When the removal of one surface atom as NH3(g) on AlN(0001) with 1.0 × 10¹⁴ HF/cm² adsorbed on an initial termination of 75% Al–NH2 and 25% Al–NH3 (1.00 nm² supercell) is calculated with rev-vdW-DF2//r2SCAN+rVV10 (remark: not checked against measurements; an upper bound; the polar slab has an unscreened field), the removal energy at the easiest site found, with any ligands taken from the surface is 0.32 eV.
We ran RPBE//r2SCAN+rVV10 on the removal of one surface atom as CuI(g) on I-covered Cu(110) at a coverage of 5.6 I atoms/nm², starting from the clean surface (0.72 nm² supercell) (remark: not checked against measurements; an upper bound) and found that its removal energy at the easiest site found, with any ligands taken from the surface is 2.47 eV.
When the removal of one surface atom as HfF4(g) on reconstructed, F-bearing fluorinated monoclinic HfO2(-111) after substitution of F for O (3.1 O sites per nm², 2 F per site) (1.31 nm² supercell) is calculated with RPBE//r2SCAN+rVV10 (remark: not checked against measurements; a rebuilt layer, which a real surface needn't reach; an upper bound), the removal energy at the easiest site found, with any ligands taken from the surface is 0.46 eV.
When the removal of one surface atom as TiF3(g) on TiN(111), with a full layer of O in the places of the next N, after adsorbing 19.4 F per nm² (0.93 nm² supercell) is calculated with r2SCAN+rVV10 (remark: not checked against measurements; a rebuilt layer, which a real surface needn't reach; an upper bound), the removal energy at the easiest site found, with any ligands taken from the surface is 3.45 eV.